strained cells' stresses (r²SCAN) predicts that Cu<sub>2</sub>MgSiSe<sub>3</sub>S (space group Cm) has an AMSET input longitudinal modulus of 107 GPa.
strained cells' stresses (r²SCAN) predicts that AgZnGaTe<sub>3</sub> (space group Cm) has an AMSET input longitudinal modulus of 74 GPa.
strained cells' stresses (r²SCAN) predicts that AgCuCdSiTe4 (space group I-4) has an AMSET input longitudinal modulus of 75 GPa.
r²SCAN predicts that Mg<sub>4</sub>TiN<sub>4</sub> (space group Cmcm) (temperature: 900, carriers: holes, doping: 19) has an AMSET input longitudinal modulus of 221 GPa.
strained cells' stresses (r²SCAN) predicts that MgIn2N2 (space group R-3m) has an AMSET input longitudinal modulus of 199 GPa.
strained cells' stresses (r²SCAN+rVV10) gives SnGeTe2 (space group R3m) an AMSET input longitudinal modulus of 68 GPa.
strained cells' stresses (r²SCAN+rVV10) predicts that ordered Mg<sub>0.75</sub>Zn<sub>0.25</sub>Se (space group Pmn2<sub>1</sub>) (temperature: 900, bands: hse06, carriers: holes, doping: 19) has an AMSET input longitudinal modulus of 79 GPa.
strained cells' stresses (r²SCAN+rVV10) gives Pb<sub>2</sub>Bi<sub>2</sub>Te<sub>4</sub>Se (space group P-3m1) an AMSET input longitudinal modulus of 63 GPa.
strained cells' stresses (r²SCAN) predicts that Cu<sub>4</sub>GeO<sub>4</sub> (space group P4<sub>2</sub>/n) has an AMSET input longitudinal modulus of 116 GPa.
strained cells' stresses (r²SCAN+rVV10) predicts that AuGaTeSe (space group Cc) has an AMSET input longitudinal modulus of 53 GPa.
strained cells' stresses (r²SCAN) predicts that strontianite (SrCO3) (space group Pnma) has an AMSET input longitudinal modulus of 109 GPa.
strained cells' stresses (r²SCAN+rVV10) predicts that BaSr<sub>3</sub>Bi<sub>2</sub>O (space group I4mm) has an AMSET input longitudinal modulus of 72 GPa.
strained cells' stresses (r²SCAN) predicts that LuAgSe2 (space group P212121) has an AMSET input longitudinal modulus of 94 GPa.
strained cells' stresses (r²SCAN) predicts that CuZn<sub>2</sub>GaTe<sub>4</sub> (space group I-42m) has an AMSET input longitudinal modulus of 88 GPa.
strained cells' stresses (r²SCAN) gives AgScSe<sub>2</sub> (space group P-3m1) an AMSET input longitudinal modulus of 98 GPa.
strained cells' stresses (r²SCAN+rVV10) gives Zn<sub>3</sub>In<sub>2</sub>Te<sub>6</sub> (space group C2) (temperature: 900, bands: hse06, carriers: electrons, doping: 19) an AMSET input longitudinal modulus of 64 GPa.